hydroxylated (1̄11) surface of monoclinic HfO₂, bearing 2.3 terminal and 2.3 bridging OH groups per square nanometre, reaction O-H* + Hf(MeCp)2Me(OMe) → O-Hf(MeCp)Me(OMe)* + MeCpH (first ligand exchange), 1.31 nm² simulation cell | transition-state theory on r2SCAN+rVV10 (remark: this method missed its lab check on barriers; a higher saddle may lie on the way; crowded by its periodic images) | log10 of the rate constant of crossing the barrier in s⁻¹ (from the adsorbed state, 100 °C): -3.0 | log10 of the rate constant of crossing the barrier in s⁻¹ (from the adsorbed state, 200 °C): 0.3 | log10 of the rate constant of crossing the barrier in s⁻¹ (from the adsorbed state, 300 °C): 2.5 | log10 of the rate constant of crossing the barrier in s⁻¹ (from the adsorbed state, 400 °C): 4.0
hydroxylated m-ZrO₂(1̄11) slab carrying 4.5 bridging OH per nm², reaction [C4H10O3P]H* + HfCl4 → [C4H10O3P]HfCl3* + HCl at a full inhibitor layer of butylphosphonic acid (bound by BuPO3H2 + OH* → PC4H10O3* + H2O; 4.5 per nm²), 1.33 nm² supercell, gas pressure 10 Pa | transition-state theory on HSE06-D3(BJ)//r2SCAN+rVV10 (remark: not checked against measurements; an unconfirmed saddle; the reference layer relaxed to a lower form; with estimated vibrations) | Arrhenius activation energy of the reaction from the adsorbed state (250 °C): 1.52 eV | log10 of the rate constant of the reaction from the adsorbed state in s⁻¹ (250 °C): -1.6 | log10 of the reaction probability per collision (250 °C): -5.3
Si-doped polar orthorhombic Hf₀.₅Zr₀.₅O₂ (Pca2₁) with Si on 6.25% of cation sites, film constrained in plane to the (001) net of the polar phase, biaxially strained by 0%, own lowest-energy orientation, alloy modeled by one Hf₁₅Zr₁₅Si₂O₆₄ SQS | PBEsol (remark: not checked against measurements) | shortest edge of the pseudocubic cell: 5.018 Å | middle edge of the pseudocubic cell: 5.024 Å | longest edge of the pseudocubic cell: 5.283 Å
amorphous InGaZnO4, O atom (bonded to 1 In, 1 Ga and 2 Zn; 3.92 Å from the defect) at an O vacancy holding one H (charge -1; as H on metal; the missing O was bonded to 1 In, 1 Ga and 2 Zn; nearest metals Ga at 1.7 Å, Zn at 2.0 Å, Zn at 2.4 Å, In at 3.1 Å and Ga at 3.2 Å) | HSE06 on r2SCAN geometries (remark: such values missed their lab check; a learned potential made the glass; it may ionize in a larger cell; metals trap two of the electrons, and in HSE06 such forms are almost never as stable as charge +1) | quadrupole coupling C_Q of ¹⁷O: 3.57 MHz
IrF₆* + AlH₂* → IrF₅* + AlH₂F* on Ir(111) | harmonic transition-state theory on rev-vdW-DF2 (remark: this method missed its lab check on barriers; a bond is so stretched that an adsorbate may be little more than its pieces; a lower path, on which other bonds change too, may exist) | log10 of the forward rate constant in s⁻¹ (200 °C, per site at unit coverages): 10.7 | log10 of the forward rate constant in s⁻¹ (300 °C, per site at unit coverages): 10.9 | log10 of the forward rate constant in s⁻¹ (400 °C, per site at unit coverages): 11.1 | log10 of the backward rate constant in s⁻¹ (300 °C, per site at unit coverages): -16.7
amorphous In-Zn-O with In:Zn = 2:1, Zn atom (neighbours O at 2.04, 2.04, 2.06, 2.25 and 2.30 Å; nearest metal In at 3.01 Å; 2.76 Å from the defect) at interstitial H (charge +1; as a hydroxyl; nearest metals Zn at 2.4 Å, In at 2.7 Å, In at 2.7 Å, Zn at 2.8 Å and In at 2.9 Å) | HSE06 on r2SCAN geometries (remark: such values missed their lab check; a learned potential made the glass; includes a lasting rearrangement of the glass; the sign means little, as η is near 1) | quadrupole coupling C_Q of ⁶⁷Zn: 20.3 MHz | field-gradient asymmetry η: 0.98
OH-terminated α-cristobalite SiO₂(101), 4.9 single SiOH/nm², reaction O-H* + Si(nPr)Cl3 → O-Si(nPr)Cl2* + HCl (first ligand exchange), 1.63 nm² simulation cell | rev-vdW-DF2//r2SCAN+rVV10 (remark: r2SCAN+rVV10 missed its lab check on barriers; a higher saddle may lie on the way) | activation barrier (from the adsorbed state): 0.82 eV | transition-state energy (relative to the separated reactants): 0.28 eV | reverse barrier (from the adsorbed products): 1.16 eV | overall barrier (largest rise from any state to a later one, desorption included): 0.82 eV
diamond cubic silicon (Fd3̄m), substitutional carbon atom next to an interstitial cobalt atom, charge 0, spin 1/2, about C2v symmetry, nucleus: Si with 4 Si at 2.33 to 2.40 Å and 1 Co at 2.34 Å, 2.34 Å from the atom with the most spin, mean of 2 alike | HSE06 (remark: the isotropic part lacks core polarization) | isotropic ²⁹Si hyperfine coupling a: -5.85 MHz | axial ²⁹Si hyperfine coupling b (A∥ = a + 2b): -3.57 MHz